DFT results

With rev-vdW-DF2, we obtain for the dissociation of adsorbed Al(CH3CH(CH2)CH3)(Cp) into adsorbed Al(Cp) and CH3CH(CH2)CH3 fragments on the Al/Co-terminated CoAl(110) surface (remark: this method puts whole depositions too far uphill; the program warned about an electronic state) a reaction energy (each species adsorbed separately) of 0.33 eV. With DFT (r2SCAN), we obtain for the N–S complex (N_O–S_O) in low quartz (SiO2) (in the q = -1 charge state) (remark: such values missed their lab check; the frozen core may make Si's shifts 10 to 20% too large) an initial-state Si 2p binding-energy shift from the perfect crystal (one atom 1.0 Å from the defect's centre) of -2.06 eV, an initial-state Si 2p binding-energy shift from the perfect crystal (one atom 2.4 Å from the defect's centre) of -0.92 eV and an initial-state Si 2p binding-energy shift from the perfect crystal (one atom 2.9 Å from the defect's centre) of -2.03 eV. With HISS, we obtain for a vacant O site with H and F introduced, near the interface of amorphous HfO2 on amorphous InGaZn4O7 (in the amorphous InGaZn4O7, 0.6 Å away from interface 1) (remark: one site in one model; one charge is only metastable; the glass itself may hold the carrier; the same calculation in HSE06 missed its lab check) a transition level above valence band of amorphous InGaZn4O7 (+2/0) of 3.75 eV. With DFT (r2SCAN), we obtain for an O atom (bonded to 3 In and 1 Zn; 3.08 Å from the defect) at an O vacancy (charge +2; the missing O was bonded to 2 In and 2 Zn; nearest metals Zn at 2.5 Å, Zn at 2.5 Å, In at 2.5 Å, In at 3.0 Å and Zn at 3.1 Å) in amorphous indium gallium zinc oxide with an atomic ratio of In:Ga:Zn = 2:1:3 (remark: not checked against measurements; a learned potential made the glass; without the cell's charged background, about 0.2 eV higher per unit of positive charge; with the core hole its sign may differ) an initial-state O 1s binding-energy shift (relative to its element's mean in the defect-free film) of 0.07 eV and an initial-state O 1s binding-energy shift (relative to the same atom without the defect) of 0.17 eV. With r²SCAN on r²SCAN+rVV10 geometries, we obtain for P-substituted 2H-MoS2 (P63/mmc, 6.25% of the S sublattice, 2.3×10²¹ dopants/cm³) (neutral dopants periodically arranged in the layered bulk, cell fixed to the undoped r2SCAN+rVV10 one, spin-orbit interaction omitted) (remark: not checked against measurements) a shift of the valence band edge on doping (aligned at the host's cores) of 0.302 eV, a spectral weight kept by the valence band edge of 82 %, a share of the valence band edge on P of 12 %, a shift of the conduction band edge on doping (aligned at the host's cores) of 0.052 eV, a spectral weight kept by the conduction band edge of 92 % and a share of the conduction band edge on P of 0.6 %. Calculations on the gas-phase dissociative ionization e⁻ + AsS → As + S⁺ + 2 e⁻ with r²SCAN-D4//ωB97X-D3(BJ) (remark: not checked against measurements) yield a thermochemical threshold energy at 0 K of 14.48 eV. Calculations on gaseous Rh(hfac)(C2H4)2 (name: bis(ethylene)(hexafluoroacetylacetonato)rhodium) with ωB97M-V without VV10//ωB97X-D3(BJ) (remark: not checked against measurements) yield a mean static electronic polarizability of 23.5 Å³. With HSE06 on r²SCAN+rVV10 geometries, we obtain for HfO2 in the polar orthorhombic Pca2_1 phase ((001) epitaxial film, in-plane biaxial strain +1%) (remark: not checked against measurements) a theoretical band gap of 6.13 eV. Calculations on half-Heusler MgPdSb (r2SCAN lattice parameters and atomic positions) with LAK + Boltzmann transport with a constant mean free path (remark: the same calculation in r2SCAN missed its lab check) yield an apparent carrier density from the size of the mean Hall coefficient at 295 K of 2.57 ×10²² cm⁻³ and a Hall mobility at 295 K per nm of mean free path of 2.13 cm²/(V s). Calculations on the etch step (*Ge)2(*SiCl)GeCl + HCl(g) → (*Ge)2GeCl2 + *SiHCl (HCl breaking the Ge-Si dimer bond) on Cl/Si0.5Ge0.5(100)-(2×1) at a coverage of one Cl on each dimer atom (initial coordination shell of Ge: Cl at 2.16 Å, two Ge at 2.44 and 2.45 Å, Si at 2.47 Å, rupture of the 2.47 Å bond, supercell area 1.22 nm²) with transition-state theory on RPBE//r²SCAN+rVV10 (remark: r2SCAN+rVV10 missed its lab check on barriers; one random arrangement of the alloy) yield a log10 of the rate of crossing the barrier in s⁻¹ (from the gas at 1 Torr, per free site, 25 °C) of -34.5, a log10 of the rate of crossing the barrier in s⁻¹ (from the gas at 1 Torr, per free site, 250 °C) of -18.5 and a log10 of the rate of crossing the barrier in s⁻¹ (from the gas at 1 Torr, per free site, 600 °C) of -9.9. Calculations on gaseous GeMe3(CH2tBu) with PBE0-D3(BJ) yield a dipole moment of 0.10 D, a HOMO energy of -7.56 eV, a theoretical HOMO-LUMO gap of 7.27 eV, a zero-point energy of 681.9 kJ/mol, a standard entropy at 298 K of 494 J/(mol K) and a harmonic wavenumber of the strongest infrared band of 839 cm-1. With r²SCAN+rVV10, we obtain for single Co atom on suspended single-layer 1T-PtS2 with one V_S in the top face (as-landed position, atom supplied from below) (remark: this method missed its lab check) a height above the sheet's mid-plane of -2.21 Å.